r2SCAN meta-GGA gives Pd6BiSb (P4/mmm) a reflectivity at 450 nm of 62 %, a reflectivity at 550 nm of 64 %, a reflectivity at 633 nm of 66 % and a reflectivity at 650 nm of 67 %.
r2SCAN meta-GGA predicts that Ba2Pd4GaSn (P-3m1) has an unscreened Drude ħω_p of 4.94 eV, a minimum unscreened plasma energy over polarizations of 0.94 eV, a lowest plasmon energy ħω_pl of 9.49 eV, a plasmonic figure of merit −ε′/ε″ at 633 nm of 0.23, a solar absorptivity of the opaque material of 40 % and a luminous transmittance of a 10 nm thick film of 46 %.
r2SCAN+rVV10 predicts that tetragonal Ba8P4OF2 (I4/mmm) has an ab-plane effective electron mass of 0.39 m0.
r2SCAN meta-GGA predicts that orthorhombic Pd5BaSb2 (Immm) has a real part of the dielectric constant at a wavelength of 633 nm of -2.1 and an ε2 at 633 nm of 14.
r2SCAN meta-GGA gives ScPd2Pt5 (I4/mmm) a formation energy of -0.58 eV/atom.
r2SCAN meta-GGA gives orthorhombic ordered Hg0.5Zn0.5S (Pna21) a Hg 5d orbital occupancy per atom of 10, an occupied Hg 5d band center relative to the valence band maximum of -6.32 eV, a Zn 3d orbital occupancy per atom of 10, an occupied Zn 3d band center relative to the valence band maximum of -6.25 eV, a S 3p orbital occupancy per atom of 5.1 and an occupied S 3p band center relative to the valence band maximum of -2.63 eV.
r2SCAN shifted to the HSE06 gap gives monoclinic Ag2Na3SbO6 (C2/m) a refractive index (589 nm, 10° from c) of 2.11, an index of refraction at 15° to the a-axis for a wavelength of 589 nm of 3.07 and a refractive index at 589 nm for light polarized at 5° to b of 7.83.
r2SCAN+rVV10 gives tetragonal Sn3Sb2As (I4/mmm) an unscreened Drude ħω_p of 7.74 eV, a minimum unscreened plasma energy over polarizations of 7.68 eV, a lowest plasmon energy ħω_pl of 15.14 eV, a plasmonic figure of merit −ε′/ε″ at 633 nm of 1.1, a solar absorptivity of the opaque material of 19 % and a luminous transmittance of a 10 nm thick film of 12 %.
r2SCAN meta-GGA predicts that InAlF6 (R-3) has a single-crystal elastic constant C15 of -13.3 GPa.
Measurements on Y4CaSi3O13 (P63/m) find a refractive index of 1.816 (single crystal, along c, 300 K, Nd-doped). r2SCAN shifted to the HSE06 gap predicts that hexagonal Y4CaSi3O13 (P63) has a refractive index in the long-wavelength limit of 1.80, an ion-clamped dielectric constant of 3.25, a refractive index n (λ = 589 nm) of 1.82, a birefringence in the long-wavelength limit of 0.005, a birefringence Δn at 589 nm of 0.005 and an Abbe number (νd) of 57.
r2SCAN meta-GGA predicts that hexagonal PdHfAs (P-62m) has a plasma frequency of 2.72 eV, an rms band velocity at the Fermi level of 3.05 ×10⁵ m/s, an electrical resistivity times electron MFP of 22.1 ×10⁻¹⁶ Ω m², a lowest Drude plasma frequency of 2.46 eV, a maximum Drude plasma frequency of 3.18 eV and a resistivity × MFP along the best axis of 18.5 ×10⁻¹⁶ Ω m².
r2SCAN meta-GGA gives cubic Al3FeCa (Pm-3m) a reflectivity at 450 nm of 49 %, a reflectivity at 550 nm of 46 %, a reflectivity at 633 nm of 45 % and a reflectivity at 650 nm of 44 %.
r2SCAN+U gives Mg2CrO2(BO3) (Pbam) an electric field gradient Vzz at Cr of 4.03 ×10²¹ V/m², a (Vxx − Vyy)/Vzz at the Cr site of 0.38, an unsigned quadrupole coupling constant (QCC) of Cr of 14.6 MHz, a frequency of the uppermost Cr NQR line of 7.48 MHz, an electric field gradient Vzz at B of 2.72 ×10²¹ V/m² and a (Vxx − Vyy)/Vzz at the B site of 0.12.
r2SCAN meta-GGA predicts that β-Cu7PSe6 has a formation energy of -0.12 eV/atom.
r2SCAN meta-GGA gives monoclinic GaIr2 (P2/m) a plasma frequency of 5.84 eV, an rms band velocity at the Fermi level of 6.50 ×10⁵ m/s, an electrical resistivity times electron MFP of 9.84 ×10⁻¹⁶ Ω m², a lowest Drude plasma frequency of 4.76 eV, a maximum Drude plasma frequency of 6.66 eV and a resistivity × MFP along the best axis of 7.43 ×10⁻¹⁶ Ω m².
r2SCAN meta-GGA gives monoclinic InRuCa4 (C2/c) a calculated band-gap energy of 0.00 eV.
r2SCAN meta-GGA predicts that monoclinic Rh3YP2 (C2/m) has a minimum rhodium–phosphorus bond distance d_min of 2.25 angstrom, a minimum yttrium–phosphorus bond distance d_min of 2.92 angstrom and a minimum yttrium–rhodium bond distance d_min of 2.98 angstrom.
r2SCAN meta-GGA predicts that orthorhombic AlZn2Sr (Pnma) has an electric field gradient Vzz at Sr of 5.25 ×10²¹ V/m², a (Vxx − Vyy)/Vzz at the Sr site of 0.64, an unsigned quadrupole coupling constant (QCC) of Sr of 38.7 MHz, a frequency of the uppermost Sr NQR line of 6.24 MHz, an electric field gradient Vzz at Al of 1.25 ×10²¹ V/m² and a (Vxx − Vyy)/Vzz at the Al site of 0.99.
r2SCAN+rVV10 shifted to the HSE06 gap predicts that orthorhombic Ag2LiRbCl4 (I222) has a refractive index in the long-wavelength limit of 1.81, an ion-clamped dielectric constant of 3.27, a refractive index n (λ = 589 nm) of 1.85, a birefringence in the long-wavelength limit of 0.080, a birefringence Δn at 589 nm of 0.086 and an Abbe number (νd) of 28.
r2SCAN+rVV10 gives tetragonal PdKPS4 (P42/mnm) an electric field gradient Vzz at K of -0.56 ×10²¹ V/m², a (Vxx − Vyy)/Vzz at the K site of 0.00, an unsigned quadrupole coupling constant (QCC) of K of 0.823 MHz, a frequency of the uppermost K NQR line of 0.412 MHz, an electric field gradient Vzz at P of -1.10 ×10²¹ V/m² and a (Vxx − Vyy)/Vzz at the P site of 0.79.
r2SCAN meta-GGA gives tetragonal InTiSc2C (P4/mmm) an imaginary part of the interband dielectric function at 3 eV of 15 and an imaginary part of the interband dielectric function at 5 eV of 8.7.
r2SCAN+rVV10 gives Cs2AgPmI6 (P-3m1) a minimum silver–iodine bond distance d_min of 3.05 angstrom, a minimum promethium–iodine bond distance d_min of 3.08 angstrom and a minimum cesium–iodine bond distance d_min of 4.19 angstrom.
r2SCAN meta-GGA predicts that orthorhombic ZnRh3Sr4 (Pmm2) has a maximum sphere-projected spin moment of 0.30 μ_B.
r2SCAN meta-GGA gives orthorhombic ZnCo2Hf2 (Immm) an atomic volume of 15.4 A^3/atom.
r2SCAN meta-GGA gives orthorhombic ordered ZnIn0.5Ga0.5 (Cmcm) (remark: elastically unstable) a single-crystal elastic constant C11 of 97.1 GPa, a single-crystal elastic constant C12 of 39.1 GPa, a single-crystal elastic constant C13 of 41.3 GPa, a single-crystal elastic constant C22 of 84.9 GPa, a single-crystal elastic constant C23 of 55.7 GPa and a single-crystal elastic constant C33 of 89.3 GPa.
r2SCAN meta-GGA predicts that triclinic GaCuI3Br (P1) has a bandgap (r2SCAN, SOC not included) of 2.04 eV.
r2SCAN meta-GGA predicts that Ba2Sr (I4/mmm) has a real part of the dielectric constant at a wavelength of 633 nm of -5.4 and an ε2 at 633 nm of 7.3.
r2SCAN meta-GGA predicts that CoNi9Zn2 (P4/mmm) has a volume magnetization μ0M of 0.64 T and a P(EF) of -52 %.
r2SCAN meta-GGA gives Ca2AgUS5 (Cmc21) an electron DOS mass mde of 9.1 m0, an effective conduction band density of states (300 K) of 6.9e+20 per cm³, a ΔE to next CB (same spin) of 0.00 eV, a valence-band hole effective mass of 3.5 m0, a valence-band density-of-states effective mass of 5.6 m0 and a VB effective density of states at 300 K of 3.3e+20 per cm³.
r2SCAN meta-GGA gives cubic Cr4GeS8 (F-43m) an atomic volume of 18.5 A^3/atom.
HSE06 hybrid DFT gives orthorhombic K2AsP2 (Fmmm) a calculated smallest direct gap of 1.15 eV and a bandgap calculated with spin–orbit coupling (SOC) of 1.15 eV.
r2SCAN meta-GGA gives hexagonal AlCo3Zr2 (P63/mmc) (remark: metallic, and in good metals electrons carry most of the heat) a bulk/shear modulus ratio of 2.57, a P-wave velocity VP of 5.25 km/s, a vt of 2.66 km/s, an average sound speed v_avg of 2.98 km/s, a Debye characteristic temperature of 364 K and a κL,min of 0.99 W m-1 K-1.